[PBEsol on r2SCAN+rVV10 geometries] isolated slab with 6 metal-atom layers built from bulk P21/c Hf0.5Zr0.5O2 in the (010) orientation, Hf and Zr in alternate planes, bare (remark: not checked against measurements): surface energy per unit area (mean of both faces) = 1.4 J/m^2, ΔE vs. bulk monoclinic (P21/c) = 385.7 meV per cation, abs. face-to-face vacuum-level offset = 0.02 eV
[r2SCAN+rVV10] a free-standing (110) film of 4 cation layers cut from non-polar orthorhombic (Pbcn) HfO2, indexed on a 4.9 × 5.7 × 5.2 Å cell, with 2 H2O taken up on each face per 39 Å² cell (remark: this method missed its lab check): surface energy per unit area (mean of both faces, relative to the crystal and free H2O at 0 K) = 0.1 J/m^2, energy of adsorption on the initially bare film, per H2O (negative when energetically favoured) = -2.133 eV
[PBEsol on r2SCAN+rVV10 geometries] a free-standing (100) film of 6 cation layers cut from antipolar orthorhombic (Pbca) ZrO2, indexed on a 10.1 × 5.3 × 5.1 Å cell, with 1 HF taken up on each face per 27 Å² cell (remark: not checked against measurements): surface energy per unit area (mean of both faces, relative to the crystal and free HF at 0 K) = 0.4 J/m^2, E_rel w.r.t. monoclinic P21/c bulk and HF(g) at 0 K = 164.0 meV per cation, E(parent bulk) − E(monoclinic P21/c bulk) = 41.0 meV per cation, energy of adsorption on the initially bare film, per HF (negative when energetically favoured) = -2.145 eV